First-principles data

formula, symmetry, case, functional, remark, result, measured
tetragonal Na3Cl2Br (110) surface, #139, 8.6 Å film, r²SCAN, -, electron affinity 1.28 eV, -
hexagonal SnC, #186, -, HSEsol, -, calculated smallest direct gap 1.775 eV, -
Sr2MnO4, -, "thin (001)-oriented layer, about 12 Å thick", PBE, not the ground state, net moment 0.43 μB per atom, -
AlB2-type ScB2 (10-11) surface, #191, 10.7 Å film, BLYP, doubtful: it includes the strain energy of another functional's geometry, surface energy 1.98 J/m², -
BiSbSe3, -, "neutral Se vacancy (V(Se)) (next to 2 Bi and 1 Sb) in a sheet, 20-atom cell, from the pure elements", MACE-MPA-0+D3(BJ) (machine-learned potential), -, defect formation energy 1.57 eV, -
hexagonal ScTaInC, #187, "neutral Sc vacancy (V(Sc)), 32-atom cell", PBE, -, density of states within about 0.4 eV of the Fermi level 0.435 states/eV per atom, -
GeBiSbTe4, R3m, -, PBEsol, -, calculated widest gap near the Fermi level 0.278 eV; calculated gap between filled and empty levels 0.278 eV, "GeBiSbTe4 (trigonal, R-3m): band gap = 0.2 eV"
tetragonal Ni2TlS2 (101) surface, #139, 3.6 Å film, r²SCAN, -, work function 4.71 eV, -